DFT results

[BLYP] LaNiCuSi2 in I-4m2, on the lattice of ZrNiCuSi2: density of states within about 0.2 eV of the Fermi level = 0.553 states/eV per atom
[LAK] Cd2SnGeAs4 in I-42m, no. 121 (remark: doubtful: it includes the strain energy of another functional's geometry): energy of formation = -0.14 eV/atom
[PET-OMat-S (machine-learned potential)] Cs2NaLiTeSe in I2_12_12_1, no. 24: energy of formation = -1.08 eV/atom
[SevenNet-l3i5 (machine-learned potential)] LaZnAuAg in R3m: elastic constant C44 = 19.53 GPa, Poisson's ratio (Hill average) = 0.379, longitudinal speed of sound in a polycrystal = 3.214 km/s, transverse speed of sound in a polycrystal = 1.421 km/s, elastic Debye temperature = 168.8 K